Calculated properties

Calculations on an O vacancy near the HfO2/In-terminated InP(001) interface (2.1 Å into the amorphous HfO2 from interface 1, the upper cation-terminated (001) face of InP against HfO2, at a site bonded to 3 Hf) with HSE (remark: one site in one model; a metastable level; includes a wider rearrangement of the stack; the carrier is trapped on other atoms nearby; not converged with the cell's size; this method missed its lab check) yield a transition level above valence band of InP (+1/0) of 0.69 eV, a transition level below conduction band of InP (+1/0) of 0.63 eV, a transition level above valence band of amorphous HfO2 (+1/0) of 2.41 eV and a transition level below conduction band of amorphous HfO2 (+1/0) of 3.14 eV.
Calculations on V_P near the Al2O3/InP(001) interface with In termination (1.9 Å into the InP from interface 2, the lower cation-terminated (001) face of InP against Al2O3, at a site bonded to 4 In) with HSE (remark: one site in one model; a metastable level; the defect moves or rebonds away from this site; includes a wider rearrangement of the stack; this method missed its lab check) yield a transition level above valence band of InP (+3/+2) of 1.12 eV, a transition level below conduction band of InP (+3/+2) of 0.21 eV, a transition level above valence band of amorphous Al2O3 (+3/+2) of 2.41 eV, a transition level below conduction band of amorphous Al2O3 (+3/+2) of 3.03 eV, a transition level above valence band of InP (+2/+1) of 0.97 eV and a transition level below conduction band of InP (+2/+1) of 0.35 eV.